Calculated properties

r²SCAN+rVV10 gives trimethylamine adsorbed on clean W(110) surface (1.13 nm² of surface per supercell) a shortest adsorbate–surface N–W distance (N of the adsorbate, W of the surface) of 2.39 Å and a q_Bader of the adsorbed molecule of 0.00 e.